Calculated properties

crystal, symmetry, case, theory, result
trigonal indium bismuth selenide InBi₄Se₇, P3̄m1, -, r2SCAN+rVV10, cell volume per atom 28.3 Å³ per atom
Co2AlSi, Fm-3m, spins alternating (001) planes, HSEsol, mean density of states in a window of roughly ±0.4 eV centred on EF 0.177 states/eV per atom; maximum local spin moment 1.013 μB; ΔE vs. the FM-initialized calculation 62.59 meV per Co atom
orthorhombic calcium copper oxide CaCuO₂, Cmmm, -, SevenNet-l3i5 (machine-learned potential), cell volume per atom 12.1 Å³ per atom
Mg2Pt9Au, P4/mmm, -, HSE, cell volume per atom 15.3 Å³ per atom